Calculated properties

formula	symmetry	case	theory	remark	result
o-hafnium oxide	Pca21, no. 29	Mg incorporated on the Hf sublattice complexed with N incorporated on the O sublattice (Mg_{Hf}–N_{O}), charge +2, spin 1/2, on the O site with 3 Hf at a mean 2.10 Å, about C1 symmetry, nucleus: Hf with 7 O at 2.08 to 2.28 Å, 3.02 Å from the atom with the most spin	DD-PBE0 on HSE06 geometries	the electron may be partly the host's own	net spin within the atom's Voronoi cell 0.011 electrons
hexagonal La2O3	P-3m1	Sr on La's site next to Y on La's site, charge 0, spin 1/2, about C1 symmetry, nucleus: La with 7 O at 2.32 to 2.85 Å, 2.85 Å from the atom with the most spin	HSE06	a lower, rearranged state exists	net spin within the atom's Voronoi cell 0.005 electrons; PAW-sphere p spin population of the atom 0.004 electrons; integrated d spin density inside the atomic PAW sphere -0.001 electrons; Nf↑ − Nf↓ in the atom's PAW sphere 0.001 electrons
diamond cubic Si	Fd-3m	Au on Si's site next to Se on Si's site, charge +1, spin 1, about C3v symmetry, nucleus: Si with 4 Si at 2.35 to 2.36 Å, 5.84 Å from the atom with the most spin, mean of 3 alike	DD-PBE0 on HSE06 geometries	the ground state is unsure	net spin within the atom's Voronoi cell 0.020 electrons
sapphire (alumina)	-	Na incorporated on the Al sublattice (Na_{Al}), charge +1, spin 3/2, about C3 symmetry, nucleus: Al with 6 O at 1.83 to 2.00 Å, 1.86 Å from the atom with the most spin, mean of 3 alike	DD-PBE0 on HSE06 geometries	the ground state is unsure	net spin within the atom's Voronoi cell -0.004 electrons
ordered Hf0.5Zr0.5O2	Pc, no. 7	Pt incorporated on the Hf sublattice (Pt_{Hf}), polar orthorhombic phase, Hf and Zr in alternate (001) planes, charge +1, spin 1/2, about C1 symmetry, nucleus: Zr with 7 O at 2.01 to 2.38 Å, 2.38 Å from the atom with the most spin	DD-PBE0 on HSE06 geometries	-	net spin within the atom's Voronoi cell -0.006 electrons
4H-silicon carbide	P63mc, no. 186	P incorporated on the C sublattice complexed with P incorporated on the Si sublattice (P_{C}–P_{Si}), 4H polytype, charge +1, spin 1/2, on the hexagonal site of C and the quasi-cubic site of Si, about Cs symmetry, nucleus: Si with 4 C at 1.88 to 1.90 Å, 2.78 Å from the atom with the most spin	PBEsol on HSE06 geometries	this charge is never the stable one	net spin within the atom's Voronoi cell 0.041 electrons
zinc-blende SiGe	F-43m	Pt on Si's site, an ordered alloy, charge +1, spin 1/2, about C3v symmetry, nucleus: Ge with 3 Si at 2.39 to 2.42 Å and 1 Pt at 2.43 Å, 2.43 Å from the atom with the most spin, mean of 3 alike	PBEsol on HSE06 geometries	sensitive to the k-mesh	net spin within the atom's Voronoi cell 0.035 electrons
hafnon (hafnium silicate)	-	F incorporated on the O sublattice complexed with a Hf vacancy (F_{O}–V_{Hf}), charge 0, spin 1/2, about C1 symmetry, nucleus: Hf with 8 O at 2.11 to 2.27 Å, 4.59 Å from the atom with the most spin	DD-PBE0 on HSE06 geometries	this charge is never the stable one	net spin within the atom's Voronoi cell -0.001 electrons
baddeleyite (zirconia)	-	Cl incorporated on the O sublattice complexed with an O vacancy (Cl_{O}–V_{O}), charge 0, spin 1/2, on the O site with 3 Zr at a mean 2.09 Å and the O site with 3 Zr at a mean 2.09 Å, about C1 symmetry, nucleus: Zr with 7 O at 2.07 to 2.27 Å, 3.09 Å from the atom with the most spin	DD-PBE0 on HSE06 geometries	-	net spin within the atom's Voronoi cell 0.180 electrons
zinc blende gallium phosphide	-	O incorporated on the P sublattice complexed with a Ga vacancy (O_{P}–V_{Ga}), charge -1, spin 1/2, about C1 symmetry, nucleus: P with 3 Ga at 2.33 to 2.37 Å, with the most spin	HSE06	-	net spin within the atom's Voronoi cell 0.403 electrons; Ns↑ − Ns↓ in the atom's PAW sphere 0.029 electrons; PAW-sphere p spin population of the atom 0.214 electrons; integrated d spin density inside the atomic PAW sphere -0.001 electrons
β-Si3N4	P63/m	interstitial Ir, charge -2, spin 1/2, about C3h symmetry, nucleus: Si with 4 N at 1.73 to 1.75 Å, 3.09 Å from the atom with the most spin, mean of 6 alike	PBEsol on HSE06 geometries	this charge is never the stable one	net spin within the atom's Voronoi cell 0.002 electrons
ZB indium phosphide	-	C incorporated on the P sublattice complexed with C incorporated on the P sublattice (C_{P}–C_{P}), charge +1, spin 1/2, about Cs symmetry, nucleus: P with 4 In at 2.55 to 2.57 Å, 2.55 Å from the atom with the most spin, mean of 2 alike	r2SCAN on HSE06 geometries	this charge is never the stable one	net spin within the atom's Voronoi cell 0.044 electrons
zinc-blende GaAs	F-43m	Mg on Ga's site next to a vacancy of As, charge +1, spin 1/2, about C3v symmetry, nucleus: Ga with 4 As at 2.46 to 2.48 Å, 3.82 Å from the atom with the most spin, mean of 6 alike	r2SCAN on HSE06 geometries	this charge is never the stable one; not fully relaxed	net spin within the atom's Voronoi cell 0.008 electrons
cubic carbon (C)	Fd-3m, no. 227	Be-vacancy complex (Be_{C}–V_{C}), charge -3, spin 1/2, about Cs symmetry, nucleus: C with 4 C at 1.52 to 1.56 Å, 1.52 Å from the atom with the most spin, mean of 2 alike	r2SCAN on HSE06 geometries	-	net spin within the atom's Voronoi cell -0.005 electrons
Si2N2O	Cmc21	Al on Si's site next to B on Si's site, charge -1, spin 1/2, about C1 symmetry, nucleus: Al with 1 O at 1.71 Å and 3 N at 1.80 to 1.90 Å, part of the defect, 1.9 Å from the atom with the most spin	PBEsol on HSE06 geometries	-	net spin within the atom's Voronoi cell 0.000 electrons
bixbyite indium oxide	Ia-3, no. 206	Mo incorporated on the In sublattice complexed with interstitial F (Mo_{In}–F_{i}), charge 0, spin 1, on the In site with 6 O at a mean 2.19 Å, about C1 symmetry, nucleus: F with 1 Mo at 2.07 Å, 2 In at 2.23 to 2.31 Å and 2 O at 2.33 to 2.37 Å, part of the defect, 2.07 Å from the atom with the most spin	PBEsol on HSE06 geometries	-	net spin within the atom's Voronoi cell 0.030 electrons
B1 magnesium oxide	-	Os incorporated on the Mg sublattice (Os_{Mg}), charge +3, spin 3/2, about Oh symmetry, nucleus: Os with 6 O at 1.96 to 1.97 Å, part of the defect and with the most spin	PBEsol on HSE06 geometries	-	net spin within the atom's Voronoi cell 1.858 electrons
anatase (titanium dioxide)	-	Al incorporated on the Ti sublattice complexed with F incorporated on the O sublattice (Al_{Ti}–F_{O}), charge +1, spin 1/2, about C1 symmetry, nucleus: Al with 5 O at 1.84 to 1.94 Å and 1 F at 1.90 Å, part of the defect, 1.94 Å from the atom with the most spin	PBEsol on HSE06 geometries	a lower, rearranged state exists	net spin within the atom's Voronoi cell -0.005 electrons
beta-gallium oxide	C2/m, no. 12	Hf incorporated on the Ga sublattice complexed with Li incorporated on the Ga sublattice (Hf_{Ga}–Li_{Ga}), charge 0, spin 1/2, on the Ga site with 6 O at a mean 2.00 Å and the Ga site with 6 O at a mean 2.00 Å, about C1 symmetry, nucleus: Hf with 6 O at 1.93 to 2.23 Å, part of the defect, 4.73 Å from the atom with the most spin	r2SCAN on HSE06 geometries	-	net spin within the atom's Voronoi cell 0.000 electrons
α-quartz silica	-	Tc incorporated on the Si sublattice (Tc_{Si}), charge -1, spin 2, about C2 symmetry, nucleus: Si with 4 O at 1.58 to 1.63 Å, 3.19 Å from the atom with the most spin, mean of 2 alike	DD-PBE0 on HSE06 geometries	-	net spin within the atom's Voronoi cell 0.009 electrons
rutile SnO2	P42/mnm	In on Sn's site next to Sb on Sn's site, charge +1, spin 1/2, about Cs symmetry, nucleus: Sn with 6 O at 1.99 to 2.15 Å, 2.15 Å from the atom with the most spin	HSE06	-	net spin within the atom's Voronoi cell -0.006 electrons; Ns↑ − Ns↓ in the atom's PAW sphere -0.003 electrons; PAW-sphere p spin population of the atom -0.006 electrons; integrated d spin density inside the atomic PAW sphere -0.003 electrons; Nf↑ − Nf↓ in the atom's PAW sphere 0.001 electrons
diamond-cubic Ge	Fd-3m	C on Ge's site next to a vacancy of Ge, at the measured lattice, charge -2, spin 1, about Cs symmetry, nucleus: Ge with 1 C at 1.99 Å and 3 Ge at 2.48 to 2.51 Å, 1.99 Å from the atom with the most spin, mean of 3 alike	PBEsol on HSE06 geometries	-	net spin within the atom's Voronoi cell 0.004 electrons
wurtzite aluminum nitride	P63mc, no. 186	Li incorporated on the Al sublattice (Li_{Al}), charge 0, spin 1, about Cs symmetry, nucleus: Al with 4 N at 1.87 to 1.89 Å, 1.89 Å from the atom with the most spin, mean of 2 alike	r2SCAN on HSE06 geometries	-	net spin within the atom's Voronoi cell -0.003 electrons
wurtzite gallium nitride	P63mc, no. 186	Cd incorporated on the Ga sublattice complexed with Ge incorporated on the Ga sublattice (Cd_{Ga}–Ge_{Ga}), charge +1, spin 1/2, about C1 symmetry, nucleus: Cd with 4 N at 2.13 to 2.27 Å, part of the defect, 2.27 Å from the atom with the most spin	DD-PBE0 on HSE06 geometries	-	net spin within the atom's Voronoi cell 0.041 electrons